Calculated properties

We ran rev-vdW-DF2 on an arsenic atom occupying a sulfur lattice site (As_S) (site 2 of 2) in Hf5 S4 Se6 [P-1] (substitution level 1/8) and found that its substitution energy is 2.64 eV.
When the (10-10) face of Rh3 Y2 Zr1 [P-3m1] (film thickness 16.3 Å) is calculated with HSE06, the density of states within about 0.2 eV of the Fermi level is 0.374 states/eV per atom.
When the (10-11) face of C4 Zr5 [R-3m] (film thickness 5.7 Å) is calculated with HSE06, the theoretical band gap is 0.00 eV.
When the (110) face of Bi1 In2 P1 [I-42d] (film thickness 6.7 Å) is calculated with HSE06, the ionization potential is 4.82 eV.
When In2 Ir3 Sc1 Zr1 [Pm] is calculated with r²SCAN, the density is 11.94 g/cm³, the mean distance to the nearest neighbour is 2.732 Å, the lattice constant a is 7.753 Å, the lattice constant b is 4.557 Å, the lattice constant c is 7.880 Å and the β of the conventional cell is 109.6 °.
When the (11-20) face of Cl4 Cu1 Li3 [R3m] (film thickness 7.6 Å) is calculated with r2SCAN+D3(BJ), the theoretical band gap is 3.10 eV.
We ran HSE06 on a nitrogen atom occupying a carbon lattice site (N_C) in Au1 C1 Ti3 [Cmcm] (substitution level 1/6) and found that its density of states within about 0.4 eV of the Fermi level is 0.485 states/eV per atom.
We ran r2SCAN+rVV10 on Fe substituting for Pt (next to 6 Se) in Sn2Pt2S3Se5 [P3m1] (1 in 6) and found that its density of states within about 0.4 eV of the Fermi level is 0.214 states/eV per atom, its spin polarisation near the Fermi level is -25.65 %, its net spin moment of the cell is 1.682 μB and its largest spin moment on one atom is 1.993 μB.
We ran PET-OMAD-S (machine-learned potential) on Cd8 La2 Li1 Zn1 [Pmm2] and found that its formation energy is -0.21 eV per atom.
When the (001) face of Bi1 Mn1 O3 [Pnma] (film thickness 5.4 Å) is calculated with HSE06 (remark: doubtful: it includes the strain energy of another functional's geometry), the surface energy is 0.20 J/m².
We ran r²SCAN on Al3 As2 Ga1 Sb2 [Amm2] and found that its hole mass (harmonic mean over directions) is 0.191 m_e, its shear modulus (Hill average) is 38.27 GPa, its Young's modulus (Hill average) is 95.61 GPa, its Poisson's ratio (Hill average) is 0.249, its Vickers hardness (empirical estimate) is 5.779 GPa and its longitudinal speed of sound in a polycrystal is 5.132 km/s.
We ran PBEsol on Ir5 Pt1 Sc6 [Cmmm] and found that its elastic Debye temperature is 327.1 K.
We ran PBEsol on a silver atom occupying a rhodium lattice site (Ag_Rh) (next to 8 Rh and 4 V) in Ga1 Rh6 V1 [P4/mmm] (substitution level 1/24) and found that its substitution energy is 1.24 eV.
When a (110)-cut slab of Ga1 O1 Sc3 (thickness: approx. 13 Å, indexing: ordered cell, substitution: In for outermost Sc) is calculated with HSE06, the work function is 4.03 eV.
We ran PBEsol on the (11-20) face of C4 Mo1 W3 [P-6m2] (film thickness 5.8 Å) and found that its surface energy is 4.06 J/m².
We ran PBEsol on the (110) face of In1 Pu1 [P4/mmm] (film thickness 8.8 Å) and found that its work function is 3.62 eV.